First-principles data

Crystal	Space group	experimental value	Method	Result
Ca2FeRu3Si2P2	C2, #5	-	PET-OMat-S (machine-learned potential)	aggregate shear-wave velocity V_S 3.627 km/s; Θ_D (elastic) 472.9 K
α-tungsten carbide	-	a = 2.9, c = 2.831 Å (simple hexagonal), density 15.7 g/cm³ (α, hexagonal, 293 K)	r²SCAN	a-axis lattice constant 2.917 angstrom; c-axis length 2.840 angstrom; ρ_calc 15.54 g/cm³; average nearest-neighbor distance 2.203 angstrom; mean nearest-neighbour (NN) distance of tungsten for a coordination number of 6 2.203 angstrom